Calculated properties

When the (0001) surface of NiSiTeO6 (P312) is calculated with r2SCAN+U (remark: may be polar), the surface energy γ is 2.25 J m⁻².

We ran DFT (r2SCAN) on the BaRh₂Sb₂(001) surface (I4/mmm, #139) and found that its surface energy γ is 0.53 J m⁻².

We ran DFT (r2SCAN) on the F₂Sr₂Te(102) surface (I4/mmm, #139) and found that its surface energy γ is 0.56 J m⁻².

When the (101) surface of Gd2Mn2Ni5Cu3 (P2/m) is calculated with DFT (r2SCAN), the surface energy γ is 1.65 J m⁻².

When the C₅Hf₄Sc(001) surface (I4/m, #87) is calculated with DFT (r2SCAN), the surface energy γ is 1.82 J m⁻².

When the In₂Ni₂O₇(331) surface (Fd3̄m, #227) (without spin polarization) is calculated with r2SCAN+U (remark: may be polar), the surface energy γ is 1.70 J m⁻².

We ran DFT (r2SCAN) on the In₂MgS₄(211) surface (Fd3̄m, #227) and found that its surface energy γ is 0.61 J m⁻².

When the (102) surface of Li8CuAg2AuSb4 (I-42m) is calculated with DFT (r2SCAN), the surface energy γ is 0.52 J m⁻².

When the ScSi(110) surface (Pnma, #62) is calculated with DFT (r2SCAN), the surface energy γ is 1.45 J m⁻².

We ran DFT-PBEsol on the C₃Ti₂V(202̄3) surface (P6₃/mmc, #194) and found that its surface energy γ is 2.74 J m⁻².

When the ReTa₃(102) surface (P4/mmm, #123) is calculated with DFT (r2SCAN), the surface energy γ is 2.98 J m⁻².

We ran DFT (r2SCAN) on the AlCu₂InS₃Se(101̄) surface (P1, #1) and found that its surface energy γ is 0.51 J m⁻².

When the AgInTe₂(101) surface (I4̄2d, #122) is calculated with r2SCAN+rVV10, the surface energy γ is 0.41 J m⁻².

We ran DFT (r2SCAN) on the AlAs₃AuLi₃Zn(111) surface (C222₁, #20) and found that its surface energy γ is 0.56 J m⁻².

When the GaLiN₃Nb(100) surface (P2₁, #4) is calculated with DFT (r2SCAN), the surface energy γ is 1.36 J m⁻².

When the HfO₄Sn(010) surface (Cmmm, #65) is calculated with DFT (r2SCAN), the surface energy γ is 1.40 J m⁻².

We ran r2SCAN+D4 on the ClHf(102) surface (P4/nmm, #129) (remark: perhaps lowered by a distortion) and found that its surface energy γ is 0.21 J m⁻².

When the Na₂S₃Sn₂(100) surface (I2₁3, #199) is calculated with DFT (r2SCAN), the surface energy γ is 0.41 J m⁻².

We ran DFT-PBEsol on the PbPdTi(100) surface (Pnma, #62) and found that its surface energy γ is 1.32 J m⁻².

When the CaGa₄Sr(101̄3) surface (P6/mmm, #191) is calculated with DFT (r2SCAN) (remark: perhaps lowered by a distortion), the surface energy γ is 0.92 J m⁻².

We ran DFT (r2SCAN) on the wurtz-stannite Ag₂CdGeS₄(120) surface (remark: perhaps lowered by a distortion) and found that its surface energy γ is 0.25 J m⁻².

When the (22-1) surface of CsTl3Sn4S6 (P-1) is calculated with r2SCAN+rVV10 (remark: perhaps lowered by a distortion), the surface energy γ is 0.32 J m⁻².

We ran DFT (r2SCAN) on the BCoO₃(111) surface (Ama2, #40) (remark: may be polar) and found that its surface energy γ is 0.93 J m⁻².

We ran DFT (r2SCAN) on the (20-23) surface of Sc2MoTc3 (P63/mmc) and found that its surface energy γ is 2.50 J m⁻².

When the Bi₂Ca₃Te₄Y₃(011̄4) surface (P3̄m1, #164) is calculated with r2SCAN+rVV10, the surface energy γ is 0.55 J m⁻².

When the Cr₂GdO₆Sb(010) surface (Pc, #7) is calculated with DFT (r2SCAN), the surface energy γ is 1.04 J m⁻².

We ran r2SCAN+rVV10 on the AgCNO(001) surface (P2₁/m, #11) and found that its surface energy γ is 0.37 J m⁻².

We ran r2SCAN+rVV10 on the GeHg₂Se₄(111) surface (Fddd, #70) (remark: perhaps lowered by a distortion) and found that its surface energy γ is 0.18 J m⁻².

When the (20-21) surface of In2Sn (P-3m1) is calculated with r2SCAN+rVV10 (remark: perhaps lowered by a distortion), the surface energy γ is 0.44 J m⁻².

When the Cs₂GaORbS₂(011) surface (P2₁/c, #14) is calculated with DFT (r2SCAN), the surface energy γ is 0.23 J m⁻².

We ran r2SCAN+rVV10 on the Ba₆CoO₁₈Ta₃Y₂(101̄4) surface (R3̄, #148) (without spin polarization) and found that its surface energy γ is 1.26 J m⁻².

We ran DFT (r2SCAN) on the Br₄CdZn(112) surface (I4₁cd, #110) and found that its surface energy γ is 0.16 J m⁻².